Simulation summary

SmNiGa4 (space group Cmcm), interstitial H / r2SCAN (remark: 4f moments left out) / E_b of one added H atom: -0.41 eV / ΔV on adding one H atom: 4.7 Å3 / total magnetic moment of the cell with one extra H atom relative to the pristine cell: 0.00 Bohr magnetons
HfMo7N12 (space group Cm), hydrogen interstitial / r2SCAN (remark: in a cell of 20 atoms) / E_b of one added H atom: 1.24 eV / ΔV on adding one H atom: 1.2 Å3
CmB6 (space group Pm-3m), hydrogen interstitial / r2SCAN / E_b of one added H atom: -1.41 eV / ΔV on adding one H atom: 3.4 Å3 / total magnetic moment of the cell with one extra H atom relative to the pristine cell: 0.00 Bohr magnetons
Ni2Rh3Pt3 (space group Im-3m), hydrogen interstitial / r2SCAN / E_b of one added H atom: -0.14 eV / ΔV on adding one H atom: 3.0 Å3 / total magnetic moment of the cell with one extra H atom relative to the pristine cell: -0.37 Bohr magnetons / decrease in total magnetic moment on adding one H atom: 0.37 Bohr magnetons